Au$_{2}$CuSn [P4mm, no. 99], (110) surface plane, 10.1 Å film by GGA-PBEsol -> WF 4.7 eV
alpha-titanium, (11$\bar{2}$0) surface plane, 7.3 Å film by GGA-PBEsol -> WF 2.6 eV; vs observed: Ti (P63/mmc): work function = 4.3 eV (typical literature value)
TaAl [Cmmm, no. 65], (010) surface plane, 14.8 Å film by r2SCAN meta-GGA -> WF 4.1 eV
PdNiSi$_{2}$ [Pmn2$_{1}$, no. 31], (010) surface plane, 16.1 Å film by GGA-PBEsol -> WF 4.8 eV
TaMoN [P4/nmm, no. 129], (100) surface plane, 7.7 Å film by GGA-PBEsol -> WF 4.1 eV
TiPtSiGe [Pmn2$_{1}$, no. 31], (100) surface plane, 5.5 Å film by DFT-LDA -> WF 4.6 eV
CoPtSi$_{2}$ [P2$_{1}$, no. 4], (001) surface plane, 9.4 Å film by GGA-PBE -> WF 5.1 eV
distrontium nitride [R$\bar{3}$m, no. 166], (11$\bar{2}$0) surface plane, 5.7 Å film by DFT-LDA -> WF 1.1 eV